Calculated properties

Compound & Space group & Case & Functional & Remark & Result \\
\hline
amorphous phase of In-Ga-Zn-O with 2:1:1 cation stoichiometry & - & In atom (bonded to 6 O; 3.24 Å from the defect) at interstitial H (charge +1; as a hydroxyl; nearest metals Zn at 2.5 Å, In at 2.5 Å, In at 2.6 Å, Ga at 2.7 Å and In at 3.1 Å) & r²SCAN & not checked against measurements; a learned potential made the glass; without the cell's charged background, about 0.2 eV higher per unit of positive charge; with the core hole its sign may differ & initial-state In 1s core-level shift (CLS) from the mean In binding energy in the defect-free film -0.04 eV; ΔE$_B$(In 1s, initial state) with respect to the same site in the defect-free cell 0.14 eV \\
Mn substituting for Co at the Σ11 (113)[1$\bar{1}$0] symmetric tilt grain boundary in fluorite CoSi$_2$ & - & 1.07 solute atoms per nm² & r2SCAN + Landauer transport & this method missed its lab check on pure metals' clean boundaries; the functionals differ widely on the added resistance; what a magnetic solute adds depends strongly on the functional; the functionals differ on the solute's moment; may not be converged & specific resistance for spin-up electrons 3.75 fΩ m²; spin-down areal resistance 3.62 fΩ m² \\
alpha-Ga2O3 & R-3c & Mg on Ga's site & HSE06 & - & Mg–O nearest-neighbour bond length for charge +1 1.91 Å; Mg displacement from the ideal lattice site, charge state +1 0.23 Å; Mg–O nearest-neighbour bond length for charge -1 2.00 Å; Mg displacement from the ideal lattice site, charge state -1 0.02 Å \\
non-crystalline HfOF$_2$ & - & reaction Hf* + 4 F* + 4 CH4(g) → Hf vacancy + Hf(CH3)4(g) + 4 HF(g) at a top Hf atom (originally bonded to 6 F), 1.39 nm² cell & HSE06-D3(BJ)//r2SCAN+rVV10 & r2SCAN+rVV10 missed its lab check on which materials etch; one site of one small amorphous model & overall reaction energy per atom removed 11.89 eV \\
Pd$_3$Be & Cmcm & r2SCAN structure, axes a < c < b & PBEsol + Boltzmann transport with a constant mean free path & not checked against measurements & [ρ(B) − ρ(0)]/ρ(0) (orbital, B ⊥ J, mean of three axes, Bλ = 100 T nm) 1.5 %; [ρ(B) − ρ(0)]/ρ(0) (orbital, B ⊥ J, mean of three axes, Bλ = 1000 T nm) 35 %; orbital Δρ$_∥$/ρ$_0$ averaged over three axes at Bℓ = 100 T·nm 0.77 %; orbital Δρ$_∥$/ρ$_0$ averaged over three axes at Bℓ = 1000 T·nm 16 % \\
the gas-phase reaction Co(CO)4 → Co(CO)3 + CO & - & - & RPBE//PBE0-D3(BJ) & the same calculation in ωB97M-V missed its lab check & reaction enthalpy at 298 K 126.3 kJ/mol \\
amorphous InGaZnO$_4$ (a-InGaZnO$_4$) & - & Ga atom (bonded to 5 O; to 4 O without the defect; 2.44 Å from the defect) at interstitial H (charge -1; as a hydroxyl; nearest metals Zn at 2.4 Å, Ga at 2.4 Å, Zn at 2.7 Å, In at 3.1 Å and In at 3.3 Å) & HSE06 on r2SCAN geometries & such values missed their lab check; a learned potential made the glass; metals trap two of the electrons, and in HSE06 such forms are almost never as stable as charge +1; includes a lasting rearrangement of the glass & ⁷¹Ga quadrupole coupling constant (C_Q) -23.7 MHz \\
Si (Fd-3m) with In on 1.56% of the Si sites (7.7×10²⁰ cm⁻³) & - & periodic array of neutral dopants, at the undoped r2SCAN lattice, no spin-orbit coupling & LAK on r2SCAN geometries & not checked against measurements & rms hole–impurity matrix element times supercell volume at momentum transfer 0.58 Å⁻¹, 0.29 eV from the band edge 140 eV Å³ \\
*CH$_2$C(CH)O → *CH$_2$C(C)O + *H over Ru(10$\bar{1}$1) & - & - & RPBE//rev-vdW-DF2 & - & intrinsic activation energy of the surface step, from the adsorbed reactant 0.38 eV \\
ZrO$_2$:(Y,Ta) in the polar Pca2₁ phase, on 6.25% and 6.25% of cation sites respectively & - & stress-free, one quasi-random Zr28Y2Ta2O64 cell & GGA-PBEsol & not checked against measurements & lattice constant a 5.260 Å; unit-cell parameter b 5.059 Å; lattice parameter c 5.079 Å \\
aqueous cleavage of the Sn-O bond of Sn(OH)3-OIn(OH)2(H2O) (a cluster model of an oxide of In, Ga, Zn or Sn, such as IGZO or ITO) by water & - & 3 further explicit waters, in pure water, hydrolysis & ωB97M-V/SMD//B3LYP-D4 & this method missed its lab check; the change with temperature is unreliable; the metal has fewer neighbors than in many solids, so may react far more easily than its film; the metal may hold too few waters; ωB97M-V's barriers on metals are below measured ones; forms with a further bridge, which can be much lower, were left out & Gibbs free energy barrier at 80 °C (largest rise from the reactants or any preceding minimum) 52.3 kJ/mol; log10 of the per-bond transition state theory rate in s⁻¹ at 80 °C in pure H2O 5.1; Gibbs free energy barrier at 160 °C (largest rise from the reactants or any preceding minimum) 53.9 kJ/mol; log10 of the per-bond transition state theory rate in s⁻¹ at 160 °C in pure H2O 6.5 \\
B_i at the Σ3 (111)[1$\bar{1}$0] STGB in CsCl-type NiAl & - & 3.52 solute atoms per nm² & r2SCAN + Landauer transport & this method missed its lab check on pure metals' clean boundaries; may not be converged & solute contribution to the specific grain boundary resistance 0.16 fΩ m²; area-specific resistance 0.860 fΩ m²; ⟨R⟩, average electron reflection probability 48.2 %; Landauer–Büttiker conductance per unit area 0.5603 ×10¹⁵ S/m² \\
zinc-blende AlP & F-43m & Zn on Al's site & r²SCAN & - & number of unpaired spins in charge state 0 1; number of unpaired spins in charge state -1 0.0 \\
(101) face of α-cristobalite (SiO$_2$) bearing 4.9 single silanol groups per square nanometre & - & ordered monolayer of the silanetriol C12H12O3Si (O-H* + R-Si(OH)3 → O-Si(OH)2R* + H2O, R = biphenyl-4-yl), 4.9 molecules per nm², 2 per cell & optB88-vdW on rev-vdW-DF2 geometries & not checked against measurements; the silanes aren't cross-linked; includes a rearrangement of the surface & ΔE$_{rxn}$ per molecule (vs uncoated surface + gas, negative if favourable) -1.46 eV \\
amorphous In-Ga-Zn oxide (In:Ga:Zn = 1:3:2) & - & O atom (bonded to 2 Ga and 1 Zn; 2.47 Å from the defect) at an O vacancy holding one H (charge -1; as H on metal; the missing O was bonded to 2 In and 1 Ga; nearest metals Ga at 1.8 Å, In at 1.8 Å, In at 2.0 Å, Ga at 3.2 Å and Ga at 3.2 Å) & HSE06 on r2SCAN geometries & such values missed their lab check; a learned potential made the glass; it may ionize in a larger cell; metals trap two of the electrons, and in HSE06 such forms are almost never as stable as charge +1 & ¹⁷O quadrupole coupling constant (C_Q) 5.76 MHz \\
β-Ga2O3 (C2/m) with Ce on 8.33% of the Ga sites (3.2×10²¹ cm⁻³) & - & periodic array of neutral dopants, site beside 6 O, at the undoped r2SCAN lattice, no spin-orbit coupling & HSE06 on r2SCAN geometries & not checked against measurements; the valence band edge is ill-defined & computed minority-spin in-gap impurity band centroid above the valence band edge 0.06 eV; computed bottom of the in-gap minority-spin impurity band, measured from the valence band maximum 0.01 eV; computed upper limit of the minority-spin band of impurity gap states above the valence-band maximum (VBM) 0.11 eV; in-gap impurity band (IB) occupancy for minority spin 100 %; weight of the minority-spin in-gap impurity states on the Ce site 8 %; contribution of the atoms neighboring Ce to the minority-spin in-gap impurity band 54 % \\